stack of Au₃Pd on rhenium on osmium (0001) at T = 200 °C by VASP (RPBE) → mean d-band energy -3.77 eV, minimum energy change for swapping with a second-layer atom 1.94 eV, Ead of CO -0.761 eV, M–CO stretching frequency of atop CO 382 1/cm, θ(CO) 0.00 ML
−2% strained Ru(0001) with a surface layer of Pt and a subsurface layer of Co (T = 200 °C) by VASP (RPBE) → mean d-band energy -2.62 eV, minimum energy change for swapping with a second-layer atom 0.41 eV, stretching frequency ν(C–O) for top-site CO 2063 1/cm, thermal desorption temperature 132 K
Rh₃Ni/Ru(0001) under −1.7% strain at 230 °C by VASP (RPBE) → mean d-band energy -1.86 eV, minimum energy change for swapping with a second-layer atom 0.28 eV, Ead of CO -1.47 eV, stretching frequency ν(C–O) for top-site CO 2033 1/cm
rhodium (111) by VASP (RPBE) → mean d-band energy -1.76 eV, minimum energy change for swapping with a second-layer atom 0.00 eV, OH scaling-relation residual 0.00 eV, oxygen reduction reaction (ORR) overpotential 1.18 V
Cu3Rh/Rh(111) by RPBE → mean d-band energy -2.04 eV, minimum energy change for swapping with a second-layer atom 0.42 eV
Pd₃Rh/Ir(111) under +2% strain by our DFT code (PBE) → mean d-band energy -2.26 eV, minimum energy change for swapping with a second-layer atom 0.10 eV, OH scaling-relation residual -0.20 eV, oxygen reduction reaction (ORR) overpotential 1.31 V, hydrogen evolution reaction (HER) overpotential 0.28 V
Pt₃Sn/Pt(111) at 100 °C by VASP (RPBE) → mean d-band energy -2.09 eV, minimum energy change for swapping with a second-layer atom 0.31 eV, M–CO stretching frequency of atop CO 492 1/cm, thermal desorption temperature 347 K, θ(CO) 0.28 ML
platinum (111) by our DFT code (PBE) → mean d-band energy -2.25 eV, minimum energy change for swapping with a second-layer atom 0.00 eV, OH scaling-relation residual 0.33 eV, oxygen reduction reaction (ORR) overpotential 0.735 V
Pt/Rh/Ru(0001) by VASP (RPBE) → mean d-band energy -2.22 eV, minimum energy change for swapping with a second-layer atom 0.40 eV, OH scaling-relation residual 0.27 eV, oxygen reduction reaction (ORR) overpotential 0.385 V, hydrogen evolution reaction (HER) overpotential 0.01 V
Au/Rh/Ir(111) at +2% strain by RPBE → mean d-band energy -3.56 eV, minimum energy change for swapping with a second-layer atom 1.21 eV, OH scaling-relation residual 0.05 eV
Pd/Ru(0001) with an interlayer of Re (0 °C) by our DFT code (PBE) → mean d-band energy -2.63 eV, minimum energy change for swapping with a second-layer atom 1.62 eV, M–CO stretching frequency of atop CO 399 1/cm, θ(CO) 0.51 ML
Pt₃Ga/Re(0001) under +0.5% strain at 400 °C by our DFT code (PBE) → mean d-band energy -2.71 eV, minimum energy change for swapping with a second-layer atom 1.09 eV, Ead of CO -1.27 eV, M–CO stretching frequency of atop CO 439 1/cm, stretching frequency ν(C–O) for top-site CO 2053 1/cm
Pd/Ir/Ru(0001) by our DFT code (PBE) → mean d-band energy -2.20 eV, minimum energy change for swapping with a second-layer atom 1.05 eV, OH scaling-relation residual 0.02 eV, oxygen reduction reaction (ORR) overpotential 0.794 V
Rh₃Cu/Ru(0001) under −1% strain at 250 °C by VASP (RPBE) → mean d-band energy -1.74 eV, minimum energy change for swapping with a second-layer atom 0.52 eV, Ead of CO -1.51 eV, stretching frequency ν(C–O) for top-site CO 2027 1/cm
Cu₃Ag/Rh(111) under −1% strain by our DFT code (PBE) → mean d-band energy -2.20 eV, minimum energy change for swapping with a second-layer atom 0.49 eV, oxygen reduction reaction (ORR) overpotential 1.53 V, hydrogen evolution reaction (HER) overpotential 0.11 V
Pd/Ir(111) surface (T = 110 °C) by VASP (RPBE) → mean d-band energy -2.02 eV, minimum energy change for swapping with a second-layer atom 0.57 eV, M–CO stretching frequency of atop CO 430 1/cm, θ(CO) 0.46 ML
−2% strained Ru(0001) with a surface layer of Pt and a subsurface layer of Re (T = 220 °C) by our DFT code (PBE) → mean d-band energy -3.11 eV, minimum energy change for swapping with a second-layer atom 0.83 eV, Ead of CO -1.21 eV, M–CO stretching frequency of atop CO 473 1/cm, stretching frequency ν(C–O) for top-site CO 2065 1/cm
Pt3Sn/Ir/Pt(111) at +1.8% strain, 160 °C by our DFT code (PBE) → mean d-band energy -2.62 eV, minimum energy change for swapping with a second-layer atom 0.54 eV, Ead of CO -1.42 eV, M–CO stretching frequency of atop CO 483 1/cm
Pd₃Au/Pd(111) under −1% strain at 50 °C by RPBE → mean d-band energy -1.75 eV, minimum energy change for swapping with a second-layer atom 0.34 eV, Ead of CO -1.56 eV
Au on Pd(111) by VASP (RPBE) → mean d-band energy -3.05 eV, minimum energy change for swapping with a second-layer atom 0.18 eV, OH scaling-relation residual 0.16 eV, oxygen reduction reaction (ORR) overpotential 0.857 V
bimetallic Rh-on-Ir(111) system at an imposed strain ε = +2% by VASP (RPBE) → mean d-band energy -1.72 eV, minimum energy change for swapping with a second-layer atom 0.01 eV, OH scaling-relation residual -0.11 eV, oxygen reduction reaction (ORR) overpotential 1.29 V
Pd/Rh/Ag(111) by RPBE → mean d-band energy -1.83 eV
stack of Pt₃Pd on rhenium on platinum (111) at T = 200 °C by our DFT code (PBE) → mean d-band energy -2.94 eV, minimum energy change for swapping with a second-layer atom -0.02 eV, stretching frequency ν(C–O) for top-site CO 2052 1/cm, thermal desorption temperature 449 K
Pd/Pt(111) surface (T = 200 °C) by our DFT code (PBE) → mean d-band energy -1.88 eV, minimum energy change for swapping with a second-layer atom -0.05 eV, M–CO stretching frequency of atop CO 464 1/cm, thermal desorption temperature 538 K
Ir(111)-supported Pd₃Cu by VASP (RPBE) → mean d-band energy -1.97 eV, minimum energy change for swapping with a second-layer atom 0.53 eV, OH scaling-relation residual -0.09 eV, oxygen reduction reaction (ORR) overpotential 0.936 V
Rh(111)-supported Rh₃Ag by VASP (RPBE) → mean d-band energy -1.60 eV, minimum energy change for swapping with a second-layer atom 0.83 eV, OH scaling-relation residual 0.08 eV, oxygen reduction reaction (ORR) overpotential 1.18 V
Pd/Ag(111) with an interlayer of Pt (150 °C) by our DFT code (PBE) → mean d-band energy -1.62 eV, minimum energy change for swapping with a second-layer atom 0.03 eV, M–CO stretching frequency of atop CO 482 1/cm, stretching frequency ν(C–O) for top-site CO 2056 1/cm
Rh/Ir(111) with an interlayer of Ru (50 °C) by VASP (RPBE) → mean d-band energy -1.87 eV, minimum energy change for swapping with a second-layer atom 0.42 eV, Ead of CO -1.40 eV, M–CO stretching frequency of atop CO 464 1/cm
Ag₃Cu/Re/Os(0001) slab strained by −0.2% and held at 190 °C by VASP (RPBE) → mean d-band energy -4.19 eV, minimum energy change for swapping with a second-layer atom 2.31 eV, Ead of CO -0.568 eV, M–CO stretching frequency of atop CO 369 1/cm, stretching frequency ν(C–O) for top-site CO 2004 1/cm
−2% strained Ru(0001) with a surface layer of Rh and a subsurface layer of Ni (T = 190 °C) by our DFT code (PBE) → mean d-band energy -1.79 eV, minimum energy change for swapping with a second-layer atom -0.11 eV, Ead of CO -1.95 eV, stretching frequency ν(C–O) for top-site CO 2035 1/cm
Pt3Sn/Re/Pd(111) at +2% strain, 50 °C by our DFT code (PBE) → mean d-band energy -2.91 eV, minimum energy change for swapping with a second-layer atom 0.43 eV, Ead of CO -1.13 eV, M–CO stretching frequency of atop CO 435 1/cm, stretching frequency ν(C–O) for top-site CO 2047 1/cm
Pd3Ru/Ir(111) at +1% strain, 250 °C by our DFT code (PBE) → mean d-band energy -2.40 eV, minimum energy change for swapping with a second-layer atom -0.27 eV, Ead of CO -2.12 eV, M–CO stretching frequency of atop CO 480 1/cm, stretching frequency ν(C–O) for top-site CO 1991 1/cm